Calculated properties

gallium antimonide (#119), at 1 GPa | DFT-r2SCAN | volume 23 Å³ per atom